Computed values

Crystal & Space group & Method & Result \\
\hline
Ta49As6Se17 & P1, #1 & r²SCAN+rVV10 & elongation of the equilibrium morphology 1.02; flatness of the equilibrium crystal shape 5.09; fractional area of the dominant set of symmetry-equivalent faces on the Wulff polyhedron 72 %; area-averaged γ of the equilibrium crystal shape (ECS) 0.75 J/m^2; nanoparticle formation energy (size 5 nm) -0.298 eV atom⁻¹; degree of sphericity of the equilibrium crystal habit 0.58 \\
ZrTi3N4 & Cmmm, #65 & DFT (r2SCAN) & elongation of the equilibrium morphology 1.03; flatness of the equilibrium crystal shape 1; area-averaged γ of the equilibrium crystal shape (ECS) 1.46 J/m^2; nanoparticle formation energy (size 5 nm) -1.754 eV atom⁻¹; degree of sphericity of the equilibrium crystal habit 0.81 \\
Be2SnGeP4 & I-4, #82 & DFT (r2SCAN) & elongation of the equilibrium morphology 1.05; flatness of the equilibrium crystal shape 1; fractional area of the dominant set of symmetry-equivalent faces on the Wulff polyhedron 34 %; area-averaged γ of the equilibrium crystal shape (ECS) 1.08 J/m^2; nanoparticle formation energy (size 5 nm) -0.145 eV atom⁻¹; degree of sphericity of the equilibrium crystal habit 0.96 \\
Ti4MoB2HTe & C2/m & DFT (r2SCAN) & elongation of the equilibrium morphology 1.04; flatness of the equilibrium crystal shape 1.41; fractional area of the dominant set of symmetry-equivalent faces on the Wulff polyhedron 38 %; area-averaged γ of the equilibrium crystal shape (ECS) 1.77 J/m^2; nanoparticle formation energy (size 5 nm) -0.437 eV atom⁻¹; area fraction of {001} facets in the Wulff shape 38 % \\
MgTi2N3 & C2/m, #12 & DFT (r2SCAN) & elongation of the equilibrium morphology 1.02; flatness of the equilibrium crystal shape 1; area-averaged γ of the equilibrium crystal shape (ECS) 1.29 J/m^2; nanoparticle formation energy (size 5 nm) -1.586 eV atom⁻¹; degree of sphericity of the equilibrium crystal habit 0.81 \\
Ti5Si4 & Pnma, #62 & DFT (r2SCAN) & elongation of the equilibrium morphology 1.02; flatness of the equilibrium crystal shape 1.06; fractional area of the dominant set of symmetry-equivalent faces on the Wulff polyhedron 15 %; area-averaged γ of the equilibrium crystal shape (ECS) 2.10 J/m^2; nanoparticle formation energy (size 5 nm) -0.571 eV atom⁻¹; degree of sphericity of the equilibrium crystal habit 0.97 \\
FePd5 & Cmmm, #65 & DFT (r2SCAN) & elongation of the equilibrium morphology 1.01; flatness of the equilibrium crystal shape 1.06; area-averaged γ of the equilibrium crystal shape (ECS) 1.66 J/m^2; nanoparticle formation energy (size 5 nm) 0.058 eV atom⁻¹; degree of sphericity of the equilibrium crystal habit 0.94 \\
Y3Pt5Se & P4/nmm, #129 & DFT (r2SCAN) & elongation of the equilibrium morphology 1; flatness of the equilibrium crystal shape 3.63; fractional area of the dominant set of symmetry-equivalent faces on the Wulff polyhedron 64 %; area-averaged γ of the equilibrium crystal shape (ECS) 0.72 J/m^2; nanoparticle formation energy (size 5 nm) -1.175 eV atom⁻¹; degree of sphericity of the equilibrium crystal habit 0.70 \\
Sc3Zr6Hg4B16 & P3m1 & DFT (r2SCAN) & elongation of the equilibrium morphology 1; flatness of the equilibrium crystal shape 6.8; fractional area of the dominant set of symmetry-equivalent faces on the Wulff polyhedron 76 %; area-averaged γ of the equilibrium crystal shape (ECS) 0.83 J/m^2 \\
Pd4Pt4Sn & I4/mmm & DFT (r2SCAN) & elongation of the equilibrium morphology 1.02; flatness of the equilibrium crystal shape 1; fractional area of the dominant set of symmetry-equivalent faces on the Wulff polyhedron 57 %; area-averaged γ of the equilibrium crystal shape (ECS) 1.59 J/m^2; nanoparticle formation energy (size 5 nm) -0.046 eV atom⁻¹; degree of sphericity of the equilibrium crystal habit 0.94 \\
α-Y2Si2O7 & P-1 & r²SCAN+rVV10 & elongation of the equilibrium morphology 1.44; flatness of the equilibrium crystal shape 1.04; fractional area of the dominant set of symmetry-equivalent faces on the Wulff polyhedron 32 %; area-averaged γ of the equilibrium crystal shape (ECS) 1.35 J/m^2; nanoparticle formation energy (size 5 nm) -3.419 eV atom⁻¹; degree of sphericity of the equilibrium crystal habit 0.88 \\
Gd2O3 & Ia-3, #206 & DFT (r2SCAN) & elongation of the equilibrium morphology 1; flatness of the equilibrium crystal shape 1; fractional area of the dominant set of symmetry-equivalent faces on the Wulff polyhedron 100 %; area-averaged γ of the equilibrium crystal shape (ECS) 0.98 J/m^2; nanoparticle formation energy (size 5 nm) -3.585 eV atom⁻¹ \\